First-principles data

We ran DFT-r2SCAN on KNa2CuO2 [I4mm, tetragonal] and found that its computed least direct gap is 2.34 eV. We ran DFT-HSE06 on YSnSbO6 [Pna21, orthorhombic] and found that its computed least direct gap is 4.23 eV. We ran DFT-HSE06 on BaGa2Te4 [P4/nbm, tetragonal] and found that its computed least direct gap is 1.15 eV. When SrLu2O4 [Pnma] is calculated with DFT-HSE06, the computed least direct gap is 5.29 eV. When KIrTe2 [R-3m] is calculated with DFT-HSE06, the computed least direct gap is 1.73 eV. We ran DFT-HSE06 on K2SnO3 [Pnma, orthorhombic] and found that its computed least direct gap is 3.94 eV and its computed band gap with spin-orbit coupling is 3.94 eV. We ran DFT-HSE06 on TlAlF4 [P4/mmm, tetragonal] and found that its computed least direct gap is 5.54 eV. When RbLaSe2 [R-3m, rhombohedral] is calculated with DFT-HSE06, the computed least direct gap is 3.39 eV.